Simulation summary

crystal, space group, case, method, remark, energy of formation [eV per atom]
In4NP2Sb, Pm, -, DFT (LDA), doubtful: it includes the strain energy of another functional's geometry, 0.0
lutetium dodecaboride, Fm-3m, -, r²SCAN+D3(BJ), -, -0.3
Tb2V2Hg, P2/m, -, DFT-PBE, -, 0.1
Hf4GaGeB2, P-6m2, -, DFT-PBEsol, -, -0.5
Mg2LuWO6, C2/m, -, DFT (r2SCAN), -, -2.8
GeSnSSe3, Cm, -, r²SCAN+rVV10, -, -0.3
PtCo3Ga4, R3, ferromagnetic order, RPA@PBEsol, doubtful: it includes the strain energy of another functional's geometry, -0.3
Ni2SnBi, P3m1, -, optB88-vdW, doubtful: it includes the strain energy of another functional's geometry, 0.0